Simulation summary

r2SCAN + transition-state theory with r2SCAN vibrations predicts that RhSi in P2$_1$3 (stoichiometric composition) (remark: this method missed its lab check on diffusion in compounds; a lower path may exist) has a -d ln D/d(1/k$_{BT}$) at 300 °C, D being the net-transport (not tracer) diffusivity of Rh of 3.41 eV, a base-10 logarithm of the net-transport diffusion coefficient of rhodium, as distinct from its tracer value, in cm²/s at 100 °C of -46.1, a base-10 logarithm of the net-transport diffusion coefficient of rhodium, as distinct from its tracer value, in cm²/s at 300 °C of -30.0, a base-10 logarithm of the net-transport diffusion coefficient of rhodium, as distinct from its tracer value, in cm²/s at 400 °C of -25.5, a pre-exponential factor of the net-transport (not tracer) diffusion coefficient of Rh of 1 cm²/s and an activation volume describing the pressure dependence of the net-transport, non-tracer diffusivity of Rh of 1.52 atomic volumes.
PBEsol + transition-state theory with r2SCAN vibrations predicts that Rh$_2$Si in Pnma (stoichiometric composition) (remark: the same calculation in r2SCAN missed its lab check on diffusion in compounds; a lower path may exist) has a local Arrhenius slope at 300 °C, as an activation energy, of the net-transport (not tracer) diffusivity of Rh in the a direction of 3.23 eV, a lg D of Rh parallel to a at 100 °C, mass-transport diffusivity rather than tracer diffusivity, D in cm² s⁻¹ of -44.2, a lg D of Rh parallel to a at 300 °C, mass-transport diffusivity rather than tracer diffusivity, D in cm² s⁻¹ of -29.0 and a lg D of Rh parallel to a at 400 °C, mass-transport diffusivity rather than tracer diffusivity, D in cm² s⁻¹ of -24.8.